First-principles data

formula, space group, method, average interband contribution to Im(ε) in the 800–2500 nm range
LaSc2Ir9, "R-3m, #166", r2SCAN meta-GGA, 65
La2Pt3CuAs4, "P-4m2, #115", r2SCAN meta-GGA, 30
Pd6S, "P-31c, #163", r2SCAN meta-GGA, 43
VNiPt4, Cmmm, r2SCAN meta-GGA, 67
SrCaNi2In4, "Amm2, #38", r2SCAN meta-GGA, 29
Hf2Pt9Bi, "P4/mmm, #123", r2SCAN meta-GGA, 25
ZrCo3Si2, P6/mmm, r2SCAN meta-GGA, 29
Ti6O2N, P-31m, r2SCAN meta-GGA, 28
YMgRh2, "Fm-3m, #225", r2SCAN meta-GGA, 35
Mg4IrBi, "C2/c, #15", r2SCAN meta-GGA, 20
Ti2Ge3, "Cmce, #64", r2SCAN meta-GGA, 45
Ca2Cu15Ga2, "R-3m, #166", r2SCAN meta-GGA, 55
ZrTi5Ru6, "Immm, #71", r2SCAN meta-GGA, 19
ZrTa5Ru6, "P2/m, #10", r2SCAN meta-GGA, 34
HfRhPdGa, I-4m2, r2SCAN meta-GGA, 29
Hf2TiRh5, "Pbam, #55", r2SCAN meta-GGA, 42